formula; symmetry; case; functional; remark; result
TiW3S8; P-6m2; -; HSE06+D3(BJ); -; calculated bandgap energy 0.00 eV
Ru2TaMg; P4/mmm; -; PBEsol+SOC; -; heat of formation -0.31 eV per atom
Mg4Sr4Ba; I4/mmm; -; TM; doubtful: it includes the strain energy of another functional's geometry; heat of formation 0.02 eV per atom
Hg4FeHf; F-43m; -; PBEsol+DMFT; -; "maximum dynamically screened moment of a d shell in the paramagnetic state 2.233 μB; max. d-shell μ_inst 2.532 μB"
Cu2Ag2Co3; C2/m; -; HSE06; -; magnetic moment 0.88 μ_B/atom
CdPt5; Cmmm; -; HSE06; -; DOS within ~0.2 eV of E_F 0.633 states/eV per atom
Al2Co; Fm-3m; -; HSE12s; -; "DOS within ~0.2 eV of E_F 0.471 states/eV per atom; average electron speed at the Fermi level 7.953 10⁵ m/s"
Hg2CdS3; Cc; -; GAM; -; mean atomic volume 27.7 Å3/atom
CoUP2; P4/nmm; -; r2SCAN; -; magnetic moment 0.65 μ_B/atom
Zr2Ta4Mo2Si3Ge; C2; -; r2SCAN; -; mean atomic volume 16.6 Å3/atom
TiZrSSe3; Pm; uniaxial [001] strain of +1.5%, laterally clamped; HSE12s; -; calculated minimum direct band gap 0.853 eV
S (sulfur); P3221; ε_[0001] = +1%, uniaxial; RS-DDH; -; calculated minimum direct band gap 3.810 eV